DFT results

HSE03 predicts that TiWNiAl5 [P2] has a calculated band gap Eg of 0.00 eV.